At the HSE level, MnCo (Pmma) (at 4 GPa) shows a density of states N(E) averaged over approximately E_F ± 0.2 eV of 0.425 states/eV per atom and a Fermi velocity averaged over the Fermi surface of 5.800 10⁵ m/s.